Calculated properties

gas-phase dissociation Mo(PhEt)(CO)⁺ → Mo(CO)⁺ + PhEt, PhEt: ethylbenzene | ωB97M-V//ωB97X-D3(BJ) (remark: not checked against measurements) | dissociation energy at 0 K 2.80 eV
initially pristine α-Al₂O₃(0001) with HF adsorbed at 15.3 nm⁻², A = 1.37 nm² per surface cell | r2SCAN+rVV10 (remark: a rebuilt layer, which a real surface needn't reach; from a provisional projection) | mean ICOHP of the intact back bonds to Al before the modification (surface O bonded to 1 H of the added atoms) -5.35 eV | mean ICOHP of the intact back bonds to Al after the modification (surface O bonded to 1 H of the added atoms) -4.58 eV
hydrogenated a-SiCN containing 39 atom % H (Si₃₆N₂₂C₂₈H₅₄ supercell), one NH3 molecule, deepest energy well in a single cell, centered 2 Å from the closest atom of the undisturbed matrix, with a closest contact of 1.91 Å between N and H | rev-vdW-DF2 on r2SCAN+rVV10 geometries (remark: not checked against measurements; the glass is a bond-switching model) | solution energy (from the free gas, negative if bound) -0.53 eV
Si–N bond scission by NH₄⁺/HF₂⁻ in water for the Si(NH₂)₃-NH₂ cluster model of silicon nitride, associative route in 1 M pre-associated etchant with 3 extra explicit solvent waters | ωB97M-V/C-PCM//B3LYP-D4 (remark: this method missed its lab check) | Gibbs energy of the product complex relative to the separated reactants (25 °C) -73.6 kJ/mol
otherwise H-terminated Si(110), band of the antisymmetric Si-H stretch of SiH2 bonded to Cl and Ge (one mode per cell) at the reacting site after the step SiH2Cl2(g) → SiH2Cl* + Cl* (at two bonded surface atoms (bare Ge and bare Ge)), A_cell = 1.3 nm² | r2SCAN+rVV10 (remark: the product may have lower forms) | harmonic wavenumber 2246 cm-1 | anharmonic wavenumber (Morse estimate) 2168 cm-1 | harmonic wavenumber with D in place of H 1622 cm-1
amorphous InGaZnO4 (cooled at 270 K/ps), O atom (neighbours Ga at 1.79 Å (which has 4 O), Ga at 1.82 Å (4 O), In at 2.55 Å (4 O); 2.3 Å from the defect) at an O vacancy (charge 0; the missing O was bonded to 2 In and 1 Ga; nearest metals In at 1.0 Å, In at 2.2 Å, Ga at 2.9 Å, Ga at 3.4 Å and Zn at 3.7 Å) | r2SCAN meta-GGA (remark: such values missed their lab check; a learned potential made the glass; the structure isn't a minimum in HSE06) | quadrupole coupling C_Q of ¹⁷O -5.93 MHz | field-gradient asymmetry η 0.55
ZrAl [Cmcm], jump of one host Zr atom into a neighboring Zr vacancy, 4.08 Å jump with fractional vector 0, 0.32, 0.5 | DFT (PBEsol) (remark: not checked against measurements) | energy barrier 3.53 eV
gaseous ZnMe(OEt)⁺, doublet, cation of: ethoxo(methyl)zinc | ωB97X-D3(BJ) | Hirshfeld charge on the Zn atom 0.67 e | Hirshfeld charge on the methyl ligand -0.05 e | Hirshfeld charge on the ethoxo ligand 0.38 e | Hirshfeld spin population on the Zn atom 0.03 | Hirshfeld spin population on the methyl ligand 0.00 | Hirshfeld spin population on the ethoxo ligand 0.98
AlCl3 adsorbed on graphite(0001), coverage 0.77 per nm², intact | RPBE-D3//r2SCAN+rVV10 (remark: not checked against measurements) | adsorption energy (against half a free Al2Cl6 molecule) 0.05 eV
N vacancy close to the GaN(0001)/Al₂O₃ interface, 1.5 Å inside GaN from its Ga-polar (0001) interface with Al₂O₃ (interface 1), bonded to 4 Ga | r2SCAN meta-GGA (remark: one site in one model; a metastable level in HSE06; the defect moves or rebonds away from this site; includes a wider rearrangement of the stack; not converged with the cell's size; the same calculation in HSE06 missed its lab check) | transition level above valence band of GaN (+3/+2) 1.34 eV
freestanding (110)-oriented monoclinic ZrO₂ (P21/c) thin film with a thickness of 5 cation layers, clean slab | r2SCAN+rVV10 (remark: this method missed its lab check) | change from the bulk in the spacing between cation layers 1 and 2 (counted from the face with the higher vacuum level) -11.3 % | change from the bulk in the spacing between cation layers 2 and 3 (counted from the face with the higher vacuum level) 5.7 % | change from the bulk in the spacing between cation layers 3 and 4 (counted from the face with the higher vacuum level) 4.1 % | change from the bulk in the spacing between cation layers 4 and 5 (counted from the face with the higher vacuum level) -13.6 %
MoHO₂Cl on Mo(110) | RPBE//rev-vdW-DF2 (remark: the same calculation in rev-vdW-DF2 missed its lab check) | formation energy (against Mo(s), HCl(g), H2O(g) and H2(g)) -3.01 eV
substitutional F on the O site in amorphous Ga-Zn-O (Ga:Zn = 5:1), charge -1, as a fluoride ion, with two electrons trapped near it, with F bonded to Ga at 1.90 Å, Ga at 2.05 Å | r2SCAN meta-GGA (remark: a learned potential made the glass) | highest harmonic wavenumber of the defect's atoms, with the host held 437 cm-1 | Bader charge of that F -0.81 e
reaction CNH(a) → CN(a) + H(a) on Al-terminated γ-TiAl(110) | optB88-vdW//rev-vdW-DF2 (remark: not checked against measurements) | reaction energy (each species adsorbed separately) -0.44 eV
gas-phase reaction SnMe3(NHtBu) → SnMe3(NH2) + Me2C=CH2 | CCSD(T)//PBE0-D3(BJ) (remark: not checked against measurements) | reaction enthalpy at 298 K 65.0 kJ/mol
bare W(110) versus amorphous Si₃N₄ with surface densities of 4.3 nm⁻² NH₂ and 4.3 nm⁻² NH, initial uptake of tetrakis(dimethylamido)molybdenum after the inhibitor (dimethylamino)trimethylsilane (100 Pa; a layer with a one-molecule gap in each cell wherever it stays), 10 Pa precursor partial pressure | transition-state theory on optB88-vdW//r2SCAN+rVV10 (no better than guessing on published processes) (remark: r2SCAN+rVV10 missed its lab check on sticking probabilities; first steps on ideal surfaces, not a film's selectivity; one patch of a glass that a learned potential made; the reference surface relaxed to a lower form; the slab has a lower form; this approach missed its lab check on selectivity; uptake on W(110) may be too high) | log10 of the uptake rate on W(110) over that on Si3N4 (150 °C) 3.6 | log10 of the uptake rate on W(110) over that on Si3N4 (250 °C) 4.2